Task: estimate the HSE06 on r²SCAN geometries result for a recoiling N atom in boron nitride (BN) (hexagonal BN structure, bonded to 3 B, 192-atom cell at 0 K, at r2SCAN+rVV10's lattice, kicked about 3° off [0001], 88° from pointing at a bonded neighbour, on a line that passes 0.2 Å from the B atom 3.2 Å ahead, one trajectory after a recoil of 32.6 eV) (remark: not checked against measurements).
Answer: highest potential energy of any trajectory frame, referenced to the ideal crystal 24.16 eV

Task: estimate the r²SCAN result for a recoiling O atom in InGaZnO4 (layered, Ga/Zn-ordered structure, axes b < a < c, bonded to 1 Ga and 3 In, 182-atom cell at 0 K, kicked about 3° off [100], 62° from pointing at a bonded neighbour, on a line that passes 0.9 Å from the In atom 3.9 Å ahead, one trajectory after a recoil of 14.3 eV) (remark: not checked against measurements; may be off, as a trajectory didn't conserve energy well; may depend on the k-points and the cell's size).
Answer: highest potential energy of any trajectory frame, referenced to the ideal crystal 11.07 eV

Q: What does HSE06 on r²SCAN geometries give for a recoiling P atom in gallium monophosphide (GaP) [F-43m] (PKA coordinated by 4 Ga, 144-atom supercell, 0 K, recoil direction [1 0.08 0.09], 55° from the direction to a bonded neighbor, impact parameter 1.4 Å with the Ga atom 4.3 Å ahead, single trajectory, PKA energy 15.7 eV) (remark: not checked against measurements)?
A: The highest potential energy of any trajectory frame, referenced to the ideal crystal is 12.91 eV.

Task: estimate the r²SCAN result for a recoiling S atom in moly disulfide (MoS2) (2H stacking, CN = 3 (Mo), 150-atom cell, 0 K, cell parameters from r2SCAN+rVV10, launched in the [-1 0.04 0.96 0.42] direction, 4° off the nearest bond, miss distance 0.2 Å from the Mo atom 2.4 Å in front, one MD trajectory, 24.8 eV PKA) (remark: not checked against measurements).
Answer: highest potential energy of any trajectory frame, referenced to the ideal crystal 19.99 eV

Q: What does r²SCAN molecular dynamics give for a recoiling Te atom in diantimony tritelluride (Sb2Te3) (tetradymite, 6 × Sb coordination, 140-atom box at 0 K, r2SCAN+rVV10 equilibrium lattice, recoil about 3° off [0001] and 48° off a bond, impact parameter 2.4 Å to the Sb atom 2.1 Å downstream, one 10.9 eV trajectory)?
A: The potential energy relative to the perfect crystal at 78.72 fs is 5.54 eV, the potential energy relative to the perfect crystal at 115.95 fs is 6.13 eV, the potential energy relative to the perfect crystal at 175.71 fs is 8.56 eV, the potential energy relative to the perfect crystal at 265.71 fs is 8.29 eV and the potential energy relative to the perfect crystal at 393.21 fs is 7.90 eV.

Task: estimate the r²SCAN molecular dynamics result for a recoiling Se atom in tungsten(IV) selenide (WSe2) (2H stacking, CN = 3 (W), 150-atom cell, 0 K, cell parameters from r2SCAN+rVV10, launched in the [-1 0.04 0.96 0.42] direction, 4° off the nearest bond, miss distance 0.2 Å from the W atom 2.5 Å in front, one MD trajectory, 35.7 eV PKA).
Answer: potential energy relative to the perfect crystal at 694.97 fs 19.40 eV and potential energy relative to the perfect crystal at 1040.55 fs 17.43 eV

Q: What does r²SCAN molecular dynamics give for a recoiling P atom in InP [F-43m] (bonded to 4 In, 144-atom cell at 0 K, kicked along [0.17 -1 0.01], 48° from pointing at a bonded neighbour, on a line that passes 1.7 Å from the In atom 4.6 Å ahead, one trajectory after a recoil of 15.7 eV)?
A: The potential energy relative to the perfect crystal at 3.42 fs is 0.57 eV, the potential energy relative to the perfect crystal at 5.76 fs is 1.53 eV, the potential energy relative to the perfect crystal at 8.18 fs is 2.81 eV, the potential energy relative to the perfect crystal at 12.06 fs is 4.79 eV, the potential energy relative to the perfect crystal at 17.77 fs is 6.09 eV and the potential energy relative to the perfect crystal at 25.39 fs is 6.15 eV.